First-principles data

formula; symmetry; case; theory; result
InGa4N2As3; No. 160; at 1.5 GPa; r2SCAN; "lattice constant a 3.718 Å; lattice constant c 46.62 Å; density 5.770 g/cm³; mean distance to the nearest neighbour 2.208 Å; shortest distance from As to its first shell of neighbours 2.342 Å; longest distance from As to its first shell of neighbours 2.532 Å"
CsHO; No. 36; under biaxial strain of +1.5% in the (001) plane; MACE-MPA-0 (machine-learned potential); "energy relative to the unstrained cell 0.460 meV/atom; mean in-plane stress, positive in tension 0.252 GPa"
TiAs (titanium arsenide); No. 194; +4.5% strain along the [11-20] axis, no transverse cell relaxation; SevenNet-l3i5 (machine-learned potential); "energy relative to the unstrained cell 15.85 meV/atom; uniaxial stress, positive in tension 6.240 GPa"
Sn2Cu intermetallic; No. 140; -; r2SCAN+SOC; volume 20.8 Å³/atom
Mg2Y2HgAu3 intermetallic; No. 107; -; PET-MAD-S 1.6 (machine-learned potential); "elastic constant C44 29.14 GPa; Poisson's ratio (Hill average) 0.335; longitudinal speed of sound in a polycrystal 3.156 km/s; transverse speed of sound in a polycrystal 1.573 km/s; elastic Debye temperature 190.2 K"
CsTlZrF6 (cesium thallium zirconium fluoride); No. 149; -; r2SCAN; formation energy -3.38 eV/atom
W2MoS6 (tungsten molybdenum sulfide); No. 8; under biaxial strain of +2.4% in the (001) plane; rVV10; calculated smallest direct gap 1.319 eV
LaLu3S4TeSe; No. 1; -; PBEsol; "transverse speed of sound in a polycrystal 1.974 km/s; elastic Debye temperature 216.4 K"
CsInCl2 (cesium indium chloride); No. 166; -; PET-MAD-S 1.6 (machine-learned potential); "elastic constant C44 11.13 GPa; Poisson's ratio (Hill average) 0.337; longitudinal speed of sound in a polycrystal 2.665 km/s; transverse speed of sound in a polycrystal 1.321 km/s; elastic Debye temperature 132.3 K"
MoPd4; I4/m; +2% biaxial strain in the (001) plane; HSE06; lowest optical phonon at the zone centre (negative if imaginary) 137.9 cm⁻¹
Zr2Hf3Ir intermetallic; No. 166; -; PBEsol; volume 20.6 Å³/atom
Ba2Ca2O2SeTe; No. 156; -; HISS; calculated band gap 3.27 eV